Computed values

Formula	Space group	Theory	Result
rhombohedral Al6AuY2Ge4	R-3m, No. 166	r²SCAN	unscreened Drude plasma energy 4.03 eV; minimum unscreened plasma energy over polarizations 1.47 eV; lowest-energy plasmon 15.61 eV; solar energy absorption of an opaque layer 50 %; fraction of daylight transmitted by a 10-nm-thick film 23 %; width of the energy range where the principal components of Re ε differ in sign 0.47 eV
orthorhombic RuLa2P	Amm2, No. 38	r²SCAN	nearest-neighbour bond length d(Ru–P) 2.53 Å; nearest-neighbour bond length d(La–P) 3.05 Å; nearest-neighbour bond length d(La–Ru) 3.05 Å